Cs4Au2AsBi (Amm2), neutral Li interstitial, 32-atom cell, from the pure elements; GGA-PBEsol (remark: doubtful); E_f: 0.87 eV
F6 Pd1 Zn2 (No. 162), neutral H at an interstitial site, 27-atom supercell, elemental reference states; WC (remark: doubtful: it includes the strain energy of another functional's geometry); E_f: -0.39 eV
Sc3Cu2Ga9 (Immm), neutral Cu vacancy, 42-atom cell, from the pure elements; GGA-PBEsol; E_f: 0.56 eV
Ga2 La2 Sn1 (No. 127), neutral La on the Ga site, 30-atom supercell, elemental reference states; r2SCAN+SOC (remark: doubtful: it includes the strain energy of another functional's geometry); E_f: 2.20 eV
C2 N2 Ta1 Zr3 (No. 166), neutral N vacancy defect, 32-atom supercell, elemental reference states; r²SCAN; E_f: 3.38 eV
CaLa3Ti4O12 (Pm), neutral O vacancy (site 1 of 8), 40-atom cell, from the pure elements; GGA-PBEsol; E_f: 6.22 eV
Ir1 La1 P2 Ru1 (No. 129), neutral H at an interstitial site, 30-atom supercell, elemental reference states; r²SCAN; E_f: 0.59 eV
Lu2Ir2O7 pyrochlore, neutral Lu on the Ir site, 44-atom supercell, elemental reference states; r²SCAN; E_f: -6.45 eV
In7P2As2Sb3 (P1), neutral In vacancy (site 1 of 7), 28-atom cell, from the pure elements; MACE-MPA-0 (machine-learned potential); E_f: 1.84 eV
Br1 F2 Ge1 Tl1 (No. 2), neutral Br vacancy defect, 30-atom supercell, elemental reference states; r²SCAN (remark: doubtful: it includes the strain energy of another functional's geometry); E_f: 3.01 eV
Ag1 Al3 Cu4 (No. 51), neutral B at an interstitial site, 32-atom supercell, elemental reference states; HSE06 (remark: doubtful: it includes the strain energy of another functional's geometry); E_f: 2.93 eV
N4 V3 W3 (No. 99), neutral N vacancy defect (site 1 of 4), 40-atom supercell, elemental reference states; GGA-PBEsol; E_f: 1.90 eV
Hf2 S5 Se1 Sn1, neutral Hf vacancy defect (next to 6 S) in a sheet, 27-atom supercell, elemental reference states; MS-B86bl (remark: doubtful: it includes the strain energy of another functional's geometry); E_f: 6.76 eV
Al1 Ga1 S3 (No. 62), neutral Al on the Ga site, 40-atom supercell, elemental reference states; HSE06 (remark: doubtful: it includes the strain energy of another functional's geometry); E_f: -1.03 eV
W7Mo (Im-3m), neutral W vacancy (next to 2 Mo and 6 W), 32-atom cell, Mo-rich; r2SCAN+SOC (remark: doubtful: it includes the strain energy of another functional's geometry); E_f: 3.58 eV
Cd4STe3 (P-4m2), neutral Cd vacancy (next to 2 S and 2 Te), 32-atom cell, from the pure elements; WC (remark: doubtful: it includes the strain energy of another functional's geometry); E_f: 2.93 eV
Fe3 S4 Tl2 (No. 12), neutral Fe on the Tl site, 36-atom supercell, elemental reference states; SevenNet-l3i5 (machine-learned potential); E_f: 1.64 eV
BaMg9Al3 (P-1), neutral Mg interstitial, 26-atom cell, from the pure elements; HSE06 (remark: doubtful: it includes the strain energy of another functional's geometry); E_f: 1.58 eV
Ir1 Pt2 Ti1 (No. 123), neutral Ti on the Pt site, 32-atom supercell, elemental reference states; HSE06 (remark: doubtful: it includes the strain energy of another functional's geometry); E_f: -0.64 eV
Al1 Au2 Ba6 (No. 69), neutral Ba vacancy defect (9-fold site), 27-atom supercell, elemental reference states; PET-MAD-S 1.6 (machine-learned potential); E_f: 1.09 eV
C5 Hf6 (No. 166), neutral native Hf interstitial, supercell of 33 atoms, under carbon-rich conditions; r²SCAN; E_f: 5.20 eV
Ag3 Ga9 Sr1 (No. 2), neutral Ga vacancy defect (10-fold site), 26-atom supercell, elemental reference states; HSE06 (remark: doubtful: it includes the strain energy of another functional's geometry); E_f: -0.39 eV
Cu1 Ni1 Sr2 (No. 160), neutral Sr vacancy defect (site 2 of 2), 28-atom supercell, elemental reference states; r²SCAN; E_f: 2.17 eV
Al1 Cu1 Ti6 (No. 187), neutral Ti vacancy defect (site 2 of 2), 24-atom supercell, elemental reference states; HSE06 (remark: doubtful: it includes the strain energy of another functional's geometry); E_f: 1.79 eV
NbWSi3C5 (P3m1), neutral C vacancy (site 4 of 5), 40-atom cell, from the pure elements; r²SCAN; E_f: 0.33 eV
Mo4S4Se3Te (Cm), neutral Te-on-Mo antisite (site 1 of 4), 24-atom cell, from the pure elements; r2SCAN+D3(BJ); E_f: 6.00 eV
Ag1 Sn5 (No. 69), neutral Sn on the Ag site, supercell of 24 atoms, under tin-rich conditions; rev-vdW-DF2 (remark: doubtful: it includes the strain energy of another functional's geometry); E_f: 1.40 eV
Au1 Bi2 K5 (No. 166), neutral Au on the Bi site, 32-atom supercell, elemental reference states; MS2 (remark: doubtful: it includes the strain energy of another functional's geometry); E_f: 1.95 eV
Bi1 Mn1 Pd6 (No. 123), neutral Pd vacancy defect (next to 4 Bi and 8 Pd), 32-atom supercell, elemental reference states; GGA-PBEsol; E_f: 0.67 eV
In4AlP2As3 (Cm), neutral In vacancy (site 1 of 4), 30-atom cell, from the pure elements; r²SCAN (remark: doubtful); E_f: 4.39 eV
Ac1 Li2 Na1 P2 (No. 164), neutral Li on the Na site, 54-atom supercell, elemental reference states; r2SCAN+rVV10; E_f: -0.25 eV
Ti3InN2 (P63/mmc), neutral Ti vacancy (3-fold site), 48-atom cell, from the pure elements; HSE06 (remark: doubtful: it includes the strain energy of another functional's geometry); E_f: 2.29 eV